Crystal & Space group & System & Method & Result & measured \\
\hline
SnCSi$_2$O$_8$ & C2 & at 6 GPa & GLLB-SC & computed minimum direct band gap 5.632 eV & - \\
ordered Sn$_{0.125}$Si$_{0.875}$C & P3m1 & - & r2SCAN meta-GGA & direction-averaged hole mass m$_h$ (harmonic mean) 0.608 m_0 & - \\
ReMoO6 & P4mm & - & DFT (PBE) & electronic DOS in a window of about ±0.2 eV centered on the Fermi energy 0.168 states/eV per atom & - \\
ordered Si$_{0.5}$Ge$_{0.5}$ & R$\bar{3}$m & +2% uniaxial strain along [11-20] & mBJ & computed energy gap 0.79 eV & Si0.5Ge0.5 (alloy, amorphous): optical gap 1.43 eV (film, hydrogenated a-Si,Ge:H, about 50 at.% Ge, magnetron sputtered, Tauc plot) \\
YAlN$_2$ & R$\bar{3}$m & on the lattice of YScN2 & DFT (PBE) & m$_e$* 0.37 m_0 & - \\
Os & P63/mmc & at 7.5 GPa & r2SCAN meta-GGA & electronic DOS in a window of about ±0.2 eV centered on the Fermi energy 0.551 states/eV per atom; ⟨v$_F$⟩ 8.436 10⁵ m/s & - \\
ordered W$_{0.5}$Mo$_{0.5}$N & P3m1 & +2% biaxial strain in the (10-10) plane & DFT (PBE) & cell parameter along the c axis 6.486 Å; mass density 10.57 g cm⁻³; mean nearest-neighbour distance 2.032 Å; shortest Mo nearest-neighbour distance 2.044 Å; distance from Mo to its farthest first-shell neighbor 2.086 Å; out-of-plane strain normal to (10$\bar{1}$0) -2.252 % & - \\
ordered Ge$_{0.5}$Si$_{0.5}$O$_2$ & P321 & at 9 GPa & r2SCAN meta-GGA & direction-averaged hole mass m$_h$ (harmonic mean) 1.653 m_0 & - \\